{"formula": "RbBrCl4", "sg": "I4/mcm", "xc": "PBE", "volume [Å³ per atom]": 35.4}